Simulation summary

niobium nickel silicide (NbNiSi) [F4̄3m, no. 216], (110) surface plane, t_film = 7.9 Å by DFT (PBE) => work function 4.7 eV
GeSi₅ [I4̄m2, no. 119] by HSE06@PBE => computed smallest direct gap 1.139 eV
Ga5P3As2 [R3m], (11-20) surface, 3.9 Å film by DFT (PBEsol) => ionization energy 5.4 eV
lithium calcium phosphide (LiCaP) [P6̄2m, no. 189], (101̄0) surface plane, t_film = 6.0 Å by DFT (PBEsol) => ionization energy 3.1 eV
hafnium zirconium selenide (HfZrSe₄) [R3̄m, no. 166] by DFT (PBE) => formation energy -1.0 eV/atom
In₂Sb₂SeTe₅ [Cm, no. 8], (010) surface plane, t_film = 8.5 Å by PET-OMat-S (machine-learned potential) => surface energy 0.1 J/m2
intermetallic PdAuSn₈ [C222, no. 21], (010) surface plane, t_film = 17.3 Å by DFT (LDA) (remark: doubtful) => density of states within about 0.2 eV of the Fermi level 0.446 states/eV per atom
YAgTe2 [P-421m], (100) surface, 17.3 Å film by r2SCAN+rVV10 (remark: doubtful: it includes the strain energy of another functional's geometry) => surface energy 0.6 J/m2
bismuth oxyselenide (Bi₂O₂Se) [I4/mmm, no. 139], neutral interstitial lithium (Liᵢ), 25-atom host supercell by DFT (PBE) => largest shift of a host atom 0.812 Å
intermetallic Pt₄AlGa₇ [P4̄3m, no. 215] by DFT (r2SCAN) => formation energy -0.7 eV/atom
WGeSi [C2/m, no. 12] by PET-OMAD-S (machine-learned potential) => shear modulus (Hill average) 153.9 GPa, Young's modulus (Hill average) 367.9 GPa, Poisson's ratio (Hill average) 0.195, longitudinal speed of sound in a polycrystal 6.038 km/s, transverse speed of sound in a polycrystal 3.717 km/s, elastic Debye temperature 505.0 K
indium aluminum gallium sulfide (In₂AlGaS₆) [R3, no. 146] by HSE06@PBE => computed band gap 1.6 eV
tantalum diarsenide (TaAs₂) [C2/m, no. 12] by DFT (PBE) (remark: doubtful: it includes the strain energy of another functional's geometry) => formation energy -0.5 eV/atom
corundum (alumina), (0001) surface plane, t_film = 4.3 Å by DFT (PBEsol) => ionization energy 5.6 eV
Hf₂ZrSe₄Te₂ [C2/m, no. 12], freestanding sheet, 1-layer-thick film by optB88-vdW => work function 5.1 eV
3R-molybdenum disulfide [R3m, no. 160], freestanding sheet, 2-layer-thick film by HSE06@PBE (remark: doubtful) => electron affinity 3.8 eV; vs experimental value: MoS2 (P63/mmc): electron affinity 4 eV